First-principles data

| Compound | Case | Functional | Remark | Energy of the adsorbed products relative to the separated reactants [eV] |
|---|---|---|---|---|
| amorphous Al₂O₃ with 7.2 OH per 100 Å² of surface | reaction SiMe3(NMe2) → SiMe3* + NMe2* (SiMe3(NMe2) = (dimethylamino)trimethylsilane), simulation cell cross-section 1.11 nm² | r2SCAN+rVV10 | not checked against measurements; one patch of a glass that a learned potential made; the slab has a lower form | 0.02 |